Computed values

r2SCAN ΔSCF gives the Ti–Li complex (Ti_Ga–Li_Ga) in monoclinic Ga2O3 (charge -1, on the Ga site with 6 O at 1.94 to 2.07 Å, atom: Li with 6 O at 1.96 to 2.33 Å, part of the defect) (remark: such values missed their lab check, which had only other elements) a ΔEB(Li 1s) relative to Li_Ga (q = -2) of 0.64 eV, an initial-state component of the Li 1s XPS chemical shift, referenced to lithium substituting for gallium in the -2 charge state of 0.64 eV and a core-hole screening contribution to the Li 1s binding-energy shift with respect to substitutional Li_Ga with charge -2 of 0.00 eV.
r2SCAN+rVV10//rev-vdW-DF2 predicts that the reaction MoH2(EtCp)2* → MoH(EtCp)2* + H* on Mo(110) precovered with 9.1 H per nm² (A = 1.75 nm²) (remark: the same calculation in rev-vdW-DF2 missed its lab check on clean surfaces' barriers; an adsorbate's ring lies on the surface, and has nearly left its metal) has a forward activation barrier from the adsorbed reactant of 0.27 eV.
harmonic transition-state theory on RPBE//rev-vdW-DF2 predicts that the reaction Cu(P(CH3)3)(acac)* → Cu(P(CH3)3)* + acac* on Al-terminated θ-CuAl2(001) precovered with 15.9 Al per nm² (1.83 nm² cell, acac: acetylacetonate) (remark: an adsorbed state may be short-lived; the saddle has no imaginary mode on a rigid slab; may be too fast, as any rise to the separated fragments isn't counted) has a log10 of the forward rate constant in s⁻¹ at 200 °C of 13.0, a log10 of the forward rate constant in s⁻¹ at 300 °C of 13.1 and a log10 of the forward rate constant in s⁻¹ at 400 °C of 13.1.
optB86b-vdW on r2SCAN geometries gives Re on Si's site in Mo3Si (space group Pm-3n) (remark: not checked against measurements) a solution energy of Re relative to bulk Re and bulk Si of 1.91 eV.